Computed values

| Crystal | Space group | Case | Functional | Remark | Substitution energy [eV] |
|---|---|---|---|---|---|
| Nb4AlSnC2 | P-6m2 | Ge on the C site (Ge_C), 1 in 8 | AM05 | doubtful: it includes the strain energy of another functional's geometry | 3.6 |
| Sc8GeAs5 | I-4 | Sb on the As site (Sb_As) (site 1 of 2), 1 in 10 | hybrid DFT (HSE06) | - | 1.0 |
| Mg2ZnS2Se | Cmc21 | Bi on the Zn site (Bi_Zn), 1 in 8 | DFT (PBEsol) | - | 2.8 |
| BeZnS2 | Pna21 | Cu on the Zn site (Cu_Zn), 1 in 8 | hybrid DFT (HSE06) | - | 2.0 |
| Ag6SnSb | P4/mmm | In on the Sn site (In_Sn), 1 in 4 | DFT (PBEsol) | doubtful | 0.0 |
| orthorhombic CaVO3 | Pnma | Na substituting for V, 1 in 8 | DFT (PBEsol) | doubtful: the cell isn't fully relaxed | 3.1 |
| Heusler ScPd2Sn | Fm-3m | W substituting for Sc, 1 in 8 | AM05 | doubtful: it includes the strain energy of another functional's geometry | 3.8 |
| γ-titanium aluminide | - | Cu on the Al site (Cu_Al), 1 in 16 | BLYP | doubtful: it includes the strain energy of another functional's geometry | 0.7 |
| Sr5InGa5 | P-6m2 | La on the Sr site (La_Sr) (5-fold site), 1 in 15 | OFR2 | doubtful: it includes the strain energy of another functional's geometry | -0.5 |
| cubic dititanium carbide | - | Ge on the Ti site (Ge_Ti), 1 in 32 | MACE-MPA-0 (machine-learned potential) | - | 2.1 |
| W3Si5C8 | Cm | Ga on the Si site (Ga_Si) (site 5 of 5), 1 in 10 | MACE-MPA-0 (machine-learned potential) | doubtful: it relaxed to a cell whose proportions differ from the given one's by over 8% | 1.2 |
| Pd5SnGe | P4/mmm | Cd on the Sn site (Cd_Sn), 1 in 4 | DFT (PBEsol) | - | 0.9 |